Crystal	Case	Theory	Magnetic moment within the O's atomic spheres (at 5.13 fs) [μB]	Magnetic moment within the O's atomic spheres (at 10.07 fs) [μB]	Magnetic moment within the O's atomic spheres (at 16.87 fs) [μB]	Magnetic moment within the O's atomic spheres (at 25.85 fs) [μB]	Magnetic moment within the O's atomic spheres (at 37.25 fs) [μB]	Magnetic moment within the O's atomic spheres (at 51.47 fs) [μB]
(001)-oriented fluorinated monoclinic HfO₂ with 7.6 bridging F per nm²	recoil ejection of O from the surface, one trajectory, O atom with 2 O-Hf bonds to the surface, 0.21 Å down from the highest atom, given 13.11 eV at 25° from the outward surface normal, random unshadowed azimuth, cell area 1.06 nm², T = 0 K	r2SCAN molecular dynamics	0.00	0.00	0.72	1.01	1.14	1.27